1. Cd3Zn3C2S2 (space group Cmm2): PET-MAD-S 1.6 (machine-learned potential) G_VRH 22.39 GPa, VRH Young's modulus 61.02 GPa